Computed values

NdCo₉Ga₄ (I4/mcm, no. 140), u: 7.9, double counting: fixed, bands: r2scan, kelvin: 600 by r2SCAN+DMFT at 600 K with U = 7.9 eV and a fixed double counting, paramagnetic (remark: 4f levels left out; 4f moments left out) -> DMFT spectral gap in the paramagnetic state 0.0 eV, largest dynamically screened local magnetic moment along a single axis in the paramagnetic phase (DMFT) 0.55 μ_B, largest instantaneous local magnetic moment along one axis from DMFT 1.53 μ_B
Y₃NiAlSe₇ (P6₃, no. 173), double counting: following, bands: pbesol, kelvin: 600 by PBEsol+DMFT at 600 K, paramagnetic -> DMFT spectral gap in the paramagnetic state 2.17 eV, largest dynamically screened local magnetic moment along a single axis in the paramagnetic phase (DMFT) 1.77 μ_B, largest instantaneous local magnetic moment along one axis from DMFT 1.85 μ_B
Mn5Ge (Cmmm), double counting: fixed, bands: r2scan, kelvin: 600 by r2SCAN+DMFT at 600 K with a fixed double counting, paramagnetic -> DMFT spectral gap in the paramagnetic state 0.0 eV, largest dynamically screened local magnetic moment along a single axis in the paramagnetic phase (DMFT) 2.01 μ_B, largest instantaneous local magnetic moment along one axis from DMFT 2.62 μ_B
Ti2NbSi (P42/n), double counting: fixed, bands: r2scan, kelvin: 600 by r2SCAN+DMFT at 600 K with a fixed double counting, paramagnetic -> DMFT spectral gap in the paramagnetic state 0.0 eV, mass renormalisation factor within DMFT 1.15, electronic specific heat coefficient γ per formula unit from dynamical mean-field theory 7.7 mJ/(mol K²), long-time local moment from DMFT 0.14 μ_B, instantaneous local moment from dynamical mean-field theory 1.74 μ_B
MnNiSi₂ (P2₁, no. 4), double counting: fixed, kelvin: 600 by r2SCAN+DMFT at 600 K with a fixed double counting, paramagnetic -> DMFT spectral gap in the paramagnetic state 0.0 eV
Nb₂CoB₂ (P4/mbm, no. 127), j: 0.0, double counting: fixed, bands: pbesol, kelvin: 600 by PBEsol+DMFT at 600 K with J = 0 eV and a fixed double counting, paramagnetic -> DMFT spectral gap in the paramagnetic state 0.0 eV, mass renormalisation factor within DMFT 1.46, electronic specific heat coefficient γ per formula unit from dynamical mean-field theory 27.7 mJ/(mol K²), largest dynamically screened local magnetic moment along a single axis in the paramagnetic phase (DMFT) 0.38 μ_B, largest instantaneous local magnetic moment along one axis from DMFT 1.60 μ_B
WFe2 (P63/mmc) by PBEsol+DMFT at 600 K with a fixed double counting, paramagnetic -> DMFT spectral gap in the paramagnetic state 0.0 eV, mass renormalisation factor within DMFT 1.79, electronic specific heat coefficient γ per formula unit from dynamical mean-field theory 25.3 mJ/(mol K²), largest instantaneous local magnetic moment along one axis from DMFT 1.98 μ_B, largest dynamically screened local magnetic moment along a single axis in the paramagnetic phase (DMFT) 0.79 μ_B
TiTaN (P3m1, no. 156), double counting: fixed, bands: r2scan, kelvin: 600 by r2SCAN+DMFT at 600 K with a fixed double counting, paramagnetic -> DMFT spectral gap in the paramagnetic state 0.0 eV, mass renormalisation factor within DMFT 1.08, electronic specific heat coefficient γ per formula unit from dynamical mean-field theory 1.8 mJ/(mol K²), largest dynamically screened local magnetic moment along a single axis in the paramagnetic phase (DMFT) 0.00 μ_B, largest instantaneous local magnetic moment along one axis from DMFT 1.505 μ_B
Ti2ZnN (P63/mmc), double counting: following, bands: r2scan, kelvin: 600 by r2SCAN+DMFT at 600 K, paramagnetic -> DMFT spectral gap in the paramagnetic state 0.0 eV, mass renormalisation factor within DMFT 1.14, electronic specific heat coefficient γ per formula unit from dynamical mean-field theory 4.5 mJ/(mol K²), long-time local moment from DMFT 0.07 μ_B, instantaneous local moment from dynamical mean-field theory 1.542 μ_B
CrIn4 (Im-3m), u: 6.2, j: 0.76, double counting: fixed, bands: pbesol, kelvin: 600 by PBEsol+DMFT at 600 K with U = 6.2 eV, J = 0.76 eV and a fixed double counting, paramagnetic -> DMFT spectral gap in the paramagnetic state 0.0 eV, largest dynamically screened local magnetic moment along a single axis in the paramagnetic phase (DMFT) 2.54 μ_B, largest instantaneous local magnetic moment along one axis from DMFT 3.135 μ_B
Mn2FeSn3 (Cmmm) by PBEsol+DMFT at 600 K with a fixed double counting, paramagnetic -> DMFT spectral gap in the paramagnetic state 0.0 eV, largest instantaneous local magnetic moment along one axis from DMFT 3.19 μ_B, largest dynamically screened local magnetic moment along a single axis in the paramagnetic phase (DMFT) 2.88 μ_B
ZrNb2C2 (Immm) by PBEsol+DMFT at 600 K with a fixed double counting, paramagnetic -> DMFT spectral gap in the paramagnetic state 0.0 eV, mass renormalisation factor within DMFT 1.06, electronic specific heat coefficient γ per formula unit from dynamical mean-field theory 3.8 mJ/(mol K²), instantaneous local moment from dynamical mean-field theory 1.674 μ_B, long-time local moment from DMFT 0.03 μ_B